LuVIn (Fmm2), +1.5% biaxial strain in the (010) plane
functional: PBEsol
density of states within about 0.4 eV of the Fermi level: 0.712 states/eV per atom
largest spin moment on one atom: 2.131 μB
energy relative to the unstrained cell: 4.759 meV/atom
mean in-plane stress, positive in tension: 2.298 GPa

AlB5N3P3 (P3m1)
functional: GFN1-xTB (tight binding)
density of states within about 0.4 eV of the Fermi level: 0.072 states/eV per atom

magnesium nickel sulfide (MgNi4S6) (R-3), uniaxial [0001] strain of -0.5%
functional: PBEsol
density of states within about 0.4 eV of the Fermi level: 0.585 states/eV per atom
energy relative to the unstrained cell: 0.139 meV/atom
uniaxial stress, positive in tension: -0.552 GPa

ordered W0.75Mo0.25Si2 (C2/m), uniaxial [100] strain of -0.75%
functional: PBEsol
density of states within about 0.4 eV of the Fermi level: 0.123 states/eV per atom
energy relative to the unstrained cell: 1.085 meV/atom
uniaxial stress, positive in tension: -3.414 GPa

Ti2NbW3Al10 intermetallic (P4mm), +1.5% (110) biaxial strain
functional: PBE
density of states within about 0.4 eV of the Fermi level: 0.500 states/eV per atom

titanium aluminum carbide (Ti2Al3C4) (P6_3/mmc)
functional: PBEsol
density of states within about 0.4 eV of the Fermi level: 0.163 states/eV per atom
shear modulus (Hill average): 149.4 GPa
Young's modulus (Hill average): 360.0 GPa
elastic constant C11: 416.2 GPa
elastic constant C12: 146.7 GPa
elastic constant C13: 93.18 GPa

niobium germanide (Nb5Ge3) (I4/mcm), -3% (110) biaxial strain
functional: LDA
density of states within about 0.4 eV of the Fermi level: 0.448 states/eV per atom

scandium copper manganese sulfide (ScCuMn2S4) (P4/mmm)
functional: PBEsol
density of states within about 0.4 eV of the Fermi level: 0.569 states/eV per atom
spin polarisation near the Fermi level: 27.68 %
largest spin moment on one atom: 1.313 μB

Hf2Ru2AsP (P-6), -2% biaxial strain in the (0001) plane
functional: LDA
density of states within about 0.4 eV of the Fermi level: 0.419 states/eV per atom
energy relative to the unstrained cell: 14.77 meV/atom
mean in-plane stress, positive in tension: -8.040 GPa

platinum nickel silicide (PtNi3Si8) (Cmmm)
functional: rev-vdW-DF2
density of states within about 0.4 eV of the Fermi level: 0.297 states/eV per atom

Ti5B2Si (I4/mcm), on the lattice of V5B2Si
functional: LDA
density of states within about 0.4 eV of the Fermi level: 1.111 states/eV per atom

tungsten sulfide (WS3) (P-42_1m)
functional: r2SCAN
density of states within about 0.4 eV of the Fermi level: 0.582 states/eV per atom

hafnium tantalum titanium silicide (HfTaTi6Si8) (Pmm2)
functional: TPSS
density of states within about 0.4 eV of the Fermi level: 0.591 states/eV per atom

MnFe2CoNi8 intermetallic (P4/mmm)
functional: PBE
density of states within about 0.4 eV of the Fermi level: 0.870 states/eV per atom
spin polarisation near the Fermi level: -41.58 %
largest spin moment on one atom: 3.084 μB

CNZr2 (P-3m1)
functional: PBE
density of states within about 0.4 eV of the Fermi level: 0.241 states/eV per atom

NbPt3SSe7 (P3m1)
functional: PBE
density of states within about 0.4 eV of the Fermi level: 0.342 states/eV per atom

Re3MoS4Se4 (Pm)
functional: PBE+D3(BJ)
density of states within about 0.4 eV of the Fermi level: 0.380 states/eV per atom

Ba2Ca2Cu3HgO8 (P4/mmm), uniaxial [100] strain of +2.4%
functional: PBEsol
remark: doubtful
density of states within about 0.4 eV of the Fermi level: 0.154 states/eV per atom

TaW3 (R-3m)
functional: LDA
density of states within about 0.4 eV of the Fermi level: 1.048 states/eV per atom

Mg2Pd intermetallic (P6_222), at the lattice parameters of Mg2Ni
functional: LDA
density of states within about 0.4 eV of the Fermi level: 0.346 states/eV per atom

titanium tantalum vanadium oxide (Ti2TaVO8) (Pmm2), under +1.5% shear between [100] and [001]
functional: PBEsol
density of states within about 0.4 eV of the Fermi level: 0.305 states/eV per atom
spin polarisation near the Fermi level: 51.32 %
largest spin moment on one atom: 1.299 μB
energy relative to the unstrained cell: 0.511 meV/atom
shear stress: 0.622 GPa

hafnium niobium oxide (Hf3NbO8) (I-42m)
functional: PBE
remark: doubtful
density of states within about 0.4 eV of the Fermi level: 0.339 states/eV per atom

lithium vanadium oxide (LiV2O4) (P2_1/m), -4.5% [001] uniaxial strain, lateral dimensions fixed
functional: PBE
density of states within about 0.4 eV of the Fermi level: 0.509 states/eV per atom
spin polarisation near the Fermi level: 90.41 %
largest spin moment on one atom: 1.114 μB

Au7Pd3Sn2Bi3 intermetallic (P3m1)
functional: r2SCAN
density of states within about 0.4 eV of the Fermi level: 0.375 states/eV per atom